DFT results

## rhombohedral potassium hexafluoroarsenate (R-3, No. 148)
PBE0 results
computed least direct gap: 8.88 eV
density: 3.14 g/cm³
energy above competing phases: -232 meV/atom